{"compound": "CsGeBr2Cl", "space_group": "Pmn21", "method": "r2SCAN+rVV10", "cell volume per atom [Å3/atom]": 34.0}
{"compound": "ThK2O3", "space_group": "P63/mcm", "method": "r²SCAN", "ΔHf [eV atom⁻¹]": -2.67}